DFT results

With r²SCAN, we obtain for YAuIn in P6̄2m a modulus of rigidity of 45 GPa and a modulus of elasticity of 116 GPa.
With r²SCAN, we obtain for Na₂Au₂Sn in Fdd2 a net spin moment of 0.00 μ_B/atom.
Calculations on NdMnSb₂ in P4/nmm with r²SCAN yield an average volume per atom of 25.7 Å3/atom.
Calculations on LaBi₂O₄Cl in C2/c with GGA-PBE yield an E_form of -1.97 eV per atom.
Calculations on LuZnF5 in I-4m2 with HSE yield a net spin moment of 0.00 μ_B/atom.
Calculations on HSi₂O₃F in C2 with r²SCAN yield an E_form of -2.52 eV per atom.
Calculations on In₆TeO₁₂ in R3̄ with r²SCAN yield an E_form of -1.72 eV per atom.
Calculations on TlTaCl6 in F-43m with GGA-PBE yield a net spin moment of 0.00 μ_B/atom.
Calculations on ZrPtSi in Pnma with the RPA on formation and cohesion (on PBEsol's orbitals) (remark: from hcp Zr) yield an ACFDT-RPA formation energy of -1.20 eV per atom.
Calculations on LiCr₂F₆ in C2/c with r²SCAN yield a site magnetic moment (max.) of 3.11 μ_B, a net magnetization of 0.82 T and a magnetic energy difference ΔE = E_other − EFM (lowest-energy other order) of 3 meV per magnetic atom.
Calculations on CdTe in P4/nmm with HSE yield a theoretical electronic band gap of 1.19 eV. When CdTe (F-43m) is measured, the band gap is 1.44 eV (298 K).
With GGA-PBE, we obtain for KNaThF₆ in P3̄ a theoretical electronic band gap of 6.64 eV.
With r2SCAN+rVV10, we obtain for Au₂SiTe in P4̄m2 a mass per unit volume of 8.87 g cm⁻³, an E_coh of 3.71 eV per atom and a DOS at EF of 0.147 per eV per atom.
Calculations on TaOF₃ in Cmcm with r²SCAN yield an average volume per atom of 13.3 Å3/atom.
Calculations on BaPtH6 in R-3m with GGA-PBE yield a mass per unit volume of 5.69 g cm⁻³, an energy relative to the most stable decomposition products of -70 meV atom⁻¹ and an E_coh of 3.02 eV per atom.
With r²SCAN, we obtain for RbBaHfTaO₆ in P4/nmm an E_form of -3.28 eV per atom.